First-principles data

When the band of the O-H stretch of hydrogen-bonded OH bonded to Si (one mode per cell) at the reacting site before the step O-HfCl3* + tBuOH → O-HfCl2(OtBu)* + HCl (earlier: HfCl4 binds at O-H and loses Cl as HCl) on hydroxylated α-cristobalite SiO2(101) (single silanols, 4.9 OH/nm²) (in-plane cell area of 1.6 nm²) is calculated with rev-vdW-DF2 (remark: not checked against measurements), the infrared intensity I⊥ (per cell, field perpendicular to the surface plane) is 120 km/mol. When the band of the symmetric C-H stretch of CH3 bonded to C (2 modes per cell) at the reacting site after the step Ru(dmbd)(CO)3 → Ru(dmbd)(CO)2* + CO (dmbd = 2,3-dimethylbutadiene) on (0001) surface of β-Si3N4 bearing 6.0 NH2 and 6.0 NH per square nanometer (in-plane cell area of 1.5 nm²) is calculated with DFT-PBEsol (remark: not checked against measurements; the product may have lower forms), the infrared intensity I⊥ (per cell, field perpendicular to the surface plane) is 9.6 km/mol.